DFT results

With PBEsol, we obtain for neutral V$_{S}$ (site 3 of 6) in trigonal CdZn$_7$S$_6$Te$_2$ (P3m1, #156) (48-atom supercell, referenced to the pure elements) a formation enthalpy of 3.59 eV. With r2SCAN, we obtain for neutral V$_{Cu}$ in tetragonal Ti$_2$Ir$_2$CoCuAl$_2$ (P$\bar{4}$m2, #115) (32-atom supercell, referenced to the pure elements) a formation enthalpy of 0.34 eV. Calculations on neutral Vac$_{Sr}$ in monoclinic SrVP$_2$O$_8$ (C2/m, #12) (48-atom supercell, referenced to the pure elements) with PBEsol yield a formation enthalpy of 7.45 eV. With r2SCAN, we obtain for neutral V$_{Ni}$ in monoclinic LaPtNi$_2$ (C2/m, #12) (36-atom supercell, referenced to the pure elements) a formation enthalpy of 1.10 eV. With PET-OMat-S (machine-learned potential), we obtain for neutral V$_{N}$ (site 1 of 2) in monoclinic YHf$_5$N$_6$ (C2/m, #12) (36-atom supercell, referenced to the pure elements) a formation enthalpy of 3.55 eV. Calculations on a neutral Sc interstitial in ScInN2 (P1) (24-atom cell, from the pure elements) with PBEsol (remark: doubtful: it relaxed to a cell whose proportions differ from the given one's by over 8%) yield a formation enthalpy of 1.56 eV. Calculations on neutral V$_{Cu}$ in monoclinic AgCuNiSn (P2$_1$/m, #11) (32-atom supercell, referenced to the pure elements) with optPBE-vdW (remark: doubtful: it includes the strain energy of another functional's geometry) yield a formation enthalpy of -0.22 eV. Calculations on neutral Hf$_{Au}$ in orthorhombic HfPdAu$_2$ (Pmmn, #59) (32-atom supercell, referenced to the pure elements) with optPBE-vdW (remark: doubtful: it includes the strain energy of another functional's geometry) yield a formation enthalpy of 0.87 eV. Calculations on a neutral Ga vacancy (next to 1 In and 3 S) in In4Ga4S3Se5 (P3m1) (48-atom cell, from the pure elements) with N12 (remark: doubtful: it includes the strain energy of another functional's geometry) yield a formation enthalpy of 2.15 eV. Calculations on neutral B$_{i}$ in tetragonal MoCrPt$_{14}$ (P4/mmm, #123) (32-atom supercell, referenced to the pure elements) with PET-OMat-S (machine-learned potential) yield a formation enthalpy of 0.17 eV. Calculations on a neutral W vacancy (site 3 of 3) in W3VS5Se3 (Pm) (24-atom cell, from the pure elements) with optPBE-vdW (remark: doubtful: it includes the strain energy of another functional's geometry) yield a formation enthalpy of 4.89 eV. Calculations on neutral V$_{Co}$ (next to 5 Ge and 8 Ni) in monoclinic Co$_2$Ni$_6$SiGe$_3$ (Pm, #6) (24-atom supercell, referenced to the pure elements) with r2SCAN yield a formation enthalpy of 0.05 eV.